Simulation summary

When monoclinic Hf4CuSi4 [C2/m] (structure optimized with r2SCAN, axes chosen so that a > c > b) is calculated with LAK + Boltzmann transport with a constant mean free path (remark: not checked against measurements), the transverse orbital magnetoresistance Δρ/ρ (averaged over three axes, with field times mean free path at 100 T nm) is 1.5 %, the transverse orbital magnetoresistance Δρ/ρ (averaged over three axes, with field times mean free path at 1000 T nm) is 45 %, the longitudinal orbital magnetoresistance Δρ/ρ (averaged over three axes, with field times mean free path at 100 T nm) is 0.95 % and the longitudinal orbital magnetoresistance Δρ/ρ (averaged over three axes, with field times mean free path at 1000 T nm) is 26 %.

When an F atom (bonded to Si of the surface; accepting an H bond from O) of reacted NF3 (split into N (on Si) and 3 × F (on Si)) on OH- and H-passivated Si(100)-2×1 (one of each per dimer, OH lining one side of the row and H the other) (adsorbed at a surface density of 0.85 × 10¹⁴ per cm²) is calculated with r²SCAN on r²SCAN+rVV10 geometries (remark: other products may be lower), the Bader charge of F (ground state) is -0.86 e, the Bader charge of F (with the core hole, counting its charge) is -0.04 e and the adsorbate's gain of Bader electrons with the core hole (which overstates the charge transfer) is 0.20.

When a Cl atom (in CH4Cl2HfN; bonded to Hf; one of 2 alike) of the adsorbed product of the step O-HfCl3* + MeNH2 → O-HfCl2(NHMe)* + HCl (earlier: HfCl4 binds at O-H and loses Cl as HCl) on α-cristobalite SiO2(101) surface with 4.9 single silanol groups per nm² (adsorbed at a surface density of 0.61 × 10¹⁴ per cm²) is calculated with r²SCAN on r²SCAN+rVV10 geometries (remark: the product may have lower forms), the Bader charge of Cl (ground state) is -0.62 e, the Bader charge of Cl (with the core hole, counting its charge) is 0.11 e, the adsorbate's gain of Bader electrons with the core hole (which overstates the charge transfer) is 0.14 and the range of the initial-state Cl 2p3/2 shifts over the like atoms (highest less lowest) is 0.23 eV.

When polar orthorhombic ZrO2 (space group 29) with cation-site Ca at 6.25% and compensating O vacancies on 3.12% of the O sublattice (zero stress, one Zr30Ca2O62 SQS supercell, coherent switching, oxygen moving across the cation planes, Pbcm pathway) is calculated with DFT-r2SCAN (remark: the same calculation in r2SCAN+rVV10 missed its lab check; the polar phase is strongly distorted; real films switch at far lower fields), the intrinsic coercive field from the path's steepest slope (forward) is 15.6 MV/cm and the intrinsic coercive field from the path's steepest slope (backward) is 19.6 MV/cm.

When an O atom (bonded to 3 In at 2.00 to 2.10 Å) in amorphous indium gallium oxide with an atomic In:Ga ratio of 3:1 (defect-free quenched configuration #2) is calculated with LAK on r²SCAN geometries (remark: such values missed their lab check; a learned potential made the glass), the quadrupole coupling C_Q of ¹⁷O is 4.19 MHz.

When SrZrO3 with the perovskite structure (film orientation: (111), biaxial strain: +2%, SG: P21/c, axes: pseudocubic a ≤ b ≤ c, T: 0 K, single domain, constant strain) is calculated with r²SCAN+rVV10 with PBEsol's Born charges and ε∞ (remark: not checked against measurements), the lowest principal static permittivity is 34.5, the middle principal static permittivity is 40.4 and the highest principal static permittivity is 44.2.

We ran HSE06 ΔSCF on r²SCAN+rVV10 geometries on an F atom (bonded to In of the surface; F-surface In 2.15 Å) of reacted ClF3 (split into ClF2O (with O from the slab, on In) and F (on In)) on amorphous InGaZnO4 with 6.9 OH per nm² (coverage 0.86 per nm²) (remark: its lab check passed, but had no case like this; one small patch, and a learned potential made the glass; the surface is metastable, as it has a lower form; other products may be lower) and found that its core-level F 1s binding energy (from the vacuum level of the adsorbate-free surface, calibrated to one measured line) is 688.16 eV.

We ran rev-vdW-DF2 on Al(CH3)Cl2* dissociation to Al(CH3)Cl* + Cl* on the NiAl(110) surface exposing both Al and Ni and found that its Al-Cl distance in the transition state (breaking bond) is 2.62 Å, its magnitude of the transition state's imaginary frequency (rigid slab) is 32 cm-1, its net Bader charge on the adsorbate in the transition state is -0.33 e and its zero-point correction to the forward barrier is -0.02 eV.